Calculated properties

We ran r²SCAN+SOC on the (100) orthorhombic RhV surface (#65) (film 17.3 angstroms in thickness) and found that its E_surf is 3.12 J/m2.